First-principles data

transition-state theory on rev-vdW-DF2//r2SCAN+rVV10 gives the reaction N-H* + WF6 → N-WF5* + HF (first ligand exchange) on TiN(111) terminated by a full NH layer at the next N lattice sites (0.93 nm² cell) (remark: r2SCAN+rVV10 missed its lab check on barriers; a higher saddle may lie on the way; a lower path may exist; the products lie above the transition state) a log10 of the rate constant of crossing the barrier in s⁻¹ (from the adsorbed state, 400 °C) of -1.0.